Relaxed structures from a DFT study of the aqueous cleavage of the Si-O bond of Si(OH)2F-OSiH3 (a cluster model of SiO2) by water; 6 further explicit waters

They can include metastable forms and fragments. Learned potentials proposed many of the starting structures.

The reactants' complex (1 F, 19 H, 10 O and 2 Si atoms, singlet), relaxed in B3LYP-D4 in a continuum of water:
32
pbc="F F F"
O -0.701 -0.993 1.888
Si -1.763 -1.2 0.68
O -1.085 -1.37 -0.782
F -2.48 -2.611 0.96
O -2.894 -0.053 0.701
Si -3.506 1.424 0.295
O 2.778 0.711 0.152
O 0.552 2.216 0.272
O 1.996 -1.665 1.36
O 1.333 -2.665 -1.197
O -0.198 0.76 -1.987
O 2.297 -0.391 -2.392
O -0.354 1.46 2.723
H -0.596 -0.064 2.267
H -0.771 -0.535 -1.269
H -3.02 1.813 -1.049
H -4.983 1.322 0.294
H -3.067 2.422 1.297
H 2.543 -0.104 0.66
H 2.747 0.41 -0.782
H 0.773 3.152 0.15
H 1.423 1.728 0.261
H 1.887 -2.154 0.516
H 1.073 -1.465 1.626
H 0.4 -2.369 -1.094
H 1.294 -3.569 -1.544
H -0.01 1.379 -1.245
H 0.691 0.442 -2.268
H 2.055 -1.304 -2.104
H 2.835 -0.489 -3.192
H -1.187 1.906 2.942
H -0.062 1.856 1.862

The products' complex (1 F, 19 H, 10 O and 2 Si atoms, singlet), relaxed in B3LYP-D4 in a continuum of water:
32
pbc="F F F"
O 1.836 -0.483 1.004
Si 1.887 1.147 1.034
O 1.215 1.813 2.342
F 3.46 1.476 1.127
O -0.63 -1.405 1.017
Si -1.899 -1.467 2.079
O 1.426 0.601 -2.625
O -1.513 1.903 -0.43
O -1.423 2.166 2.332
O -1.295 0.052 -2.587
O -0.488 -2.375 -1.443
O 1.269 1.817 -0.312
O 2.19 -1.809 -1.436
H 0.921 -0.877 1.086
H 0.226 1.966 2.371
H -2.356 -2.869 2.262
H -3.042 -0.654 1.597
H -1.395 -0.929 3.361
H 1.799 -0.272 -2.374
H 0.459 0.425 -2.735
H -1.848 2.721 -0.83
H -0.532 1.998 -0.432
H -1.614 2.099 1.366
H -0.687 -1.82 0.11
H -1.15 -0.84 -2.205
H -1.489 0.631 -1.818
H -1.671 3.071 2.577
H 0.497 -2.341 -1.532
H -0.752 -3.288 -1.629
H 1.393 1.364 -1.208
H 2.95 -2.402 -1.533
H 2.253 -1.42 -0.535

An intermediate (1 F, 19 H, 10 O and 2 Si atoms, singlet), relaxed in B3LYP-D4 in a continuum of water:
32
pbc="F F F"
O -0.848 2.417 0.746
Si 0.36 1.266 0.847
O 0.01 -0.313 1.324
F 0.723 1.719 2.462
O 1.899 1.561 0.325
Si 3.337 1.948 1.029
O -3.509 2.092 -0.005
O 1.461 -0.986 -1.961
O -2.471 0.02 -1.464
O -0.495 -2.894 -2.312
O -1.657 -2.12 0.07
O -0.06 0.809 -0.882
O 2.27 -1.898 0.533
H -0.93 2.949 1.552
H 0.028 -0.437 2.286
H 3.696 0.97 2.084
H 3.291 3.31 1.617
H 4.365 1.914 -0.037
H -4.01 1.868 0.794
H -2.587 2.244 0.305
H 1.889 -1.363 -1.156
H 0.563 0.134 -1.329
H -2.452 -0.795 -0.917
H -3.012 0.672 -0.958
H -0.96 -2.688 -1.467
H -1.14 -2.697 -3.008
H -2.077 -2.706 0.716
H -1.055 -1.527 0.581
H -1.011 0.528 -1.11
H 0.79 -1.67 -2.207
H 2.129 -2.85 0.641
H 1.464 -1.478 0.901

An intermediate (1 F, 19 H, 10 O and 2 Si atoms, singlet), relaxed in B3LYP-D4 in a continuum of water:
32
pbc="F F F"
O 1.942 -0.862 -0.938
Si 1.732 0.745 -0.444
O 3.035 1.696 0.021
F 1.948 1.208 -2.087
O 1.528 0.222 1.243
Si 2.108 0.852 2.642
O -0.448 -1.536 1.634
O 0.184 1.4 -0.516
O -1.814 0.882 1.423
O -0.146 -1.719 -2.487
O -1.372 0.774 -2.611
O -1.694 -2.217 -0.533
O -3.187 -0.151 -0.75
H 1.947 -1.482 -0.194
H 3.435 2.192 -0.708
H 1.825 2.305 2.767
H 3.568 0.634 2.803
H 1.415 0.15 3.754
H 0.357 -0.965 1.495
H -0.213 -2.198 2.301
H -0.763 1.119 -1.902
H -0.387 1.275 0.27
H -2.07 1.421 2.186
H -1.481 0.034 1.786
H 0.681 -1.442 -2.016
H -0.561 -0.868 -2.76
H -1.429 1.467 -3.286
H -2.863 0.334 0.045
H -2.368 -1.435 -0.615
H -1.043 -2.084 -1.336
H -1.164 -2.022 0.314
H -2.703 0.27 -1.5

An intermediate (1 F, 19 H, 10 O and 2 Si atoms, singlet), relaxed in B3LYP-D4 in a continuum of water:
32
pbc="F F F"
O -1.545 2.288 2.182
Si -1.191 1.796 0.635
O -2.374 1.096 -0.328
F -1.438 3.331 -0.039
O -1.01 0.072 1.454
Si -1.219 -0.303 3.086
O 0.68 0.908 -2.559
O 0.373 1.721 0.108
O -1.569 -0.745 -2.21
O 2.812 -0.775 -2.628
O 2.242 -1.993 -0.3
O -0.456 -1.882 0.002
O 2.308 0.244 1.271
H -1.75 3.228 2.286
H -2.829 1.748 -0.882
H -0.233 0.416 3.917
H -2.603 -0.024 3.517
H -0.958 -1.759 3.157
H 0.625 1.262 -1.642
H -0.099 0.315 -2.619
H 2.719 -1.319 -3.425
H 1.01 1.117 0.572
H -2.271 -1.082 -2.787
H -1.999 -0.11 -1.588
H 2.04 -0.147 -2.65
H 0.522 -1.973 -0.124
H 2.509 -1.637 -1.192
H 2.758 -2.801 -0.159
H -0.825 -1.652 -0.884
H -0.756 -0.742 0.822
H 2.187 0.023 2.206
H 2.341 -0.623 0.799
